Simulation summary

With PBEsol+SOC, we obtain for a tungsten dopant on an arsenic site (W_As) (3-fold site) in arsenic selenide (space group C2/m) (site fraction 1/12) (remark: doubtful: the moment doesn't fit the electron count, so bands are partly filled on this k-mesh) a total spin magnetic moment of the cell of 2.485 μB, a largest atomic spin magnetic moment of 1.373 μB and a largest absolute orbital contribution to an atom's magnetic moment of 0.168 μB.
Calculations on NiZr₂Ge₂ (space group C2/m) with hybrid DFT (HSE06) yield a DOS within ~0.4 eV of EF of 0.366 states/eV per atom.
Calculations on the Al₄Ni₃Ti(100) surface (space group I4/mmm) (t_film = 7.7 Å) with HSEsol (remark: doubtful: it includes the strain energy of another functional's geometry) yield a surface energy of 1.95 J m⁻².
With HISS, we obtain for the Sn₆MgBa₂(101̄0) surface (space group P3̄m1) (t_film = 6.0 Å) a work function Φ of 3.24 eV.
Calculations on the (11-20) surface of HfZr2N (space group R-3m) (6.4 Å film) with DFT (r2SCAN) yield a DOS within ~0.2 eV of EF of 0.992 states/eV per atom.
Calculations on the (001) surface of Rb2CoF4 (space group I4/mmm) (13.7 Å film) with DFT (r2SCAN) yield a magnetic moment per atom of 0.43 Bohr magnetons per atom.
Calculations on Zr₃ScY₂N₆ (space group C2/m) with DFT-LDA yield a DOS within ~0.4 eV of EF of 0.253 states/eV per atom.
Calculations on Rh₂La₂MgLiSi₄ (space group C222) with DFT (PBEsol) (remark: doubtful: it relaxed to a cell whose proportions differ from the given one's by over 8%) yield a bulk modulus of 109 GPa.
With DFT (PBEsol), we obtain for the AlPtMn(112̄0) surface (space group P6₃/mmc) (t_film = 6.4 Å) a magnetic moment per atom of 1.24 Bohr magnetons per atom.
With vdW-DF3-opt1, we obtain for V2Ru3In (space group P4/mmm) a DOS within ~0.4 eV of EF of 0.981 states/eV per atom.
With HSEsol, we obtain for the CoHfSi₂(001) surface (space group Cmcm) (t_film = 3.9 Å) (remark: doubtful: it includes the strain energy of another functional's geometry) a surface energy of 2.01 J m⁻².
Calculations on the MnRbFrF₆(110) surface (space group F4̄3m) (t_film = 12.5 Å) with HISS yield an ionization potential (IP) of 10.27 eV.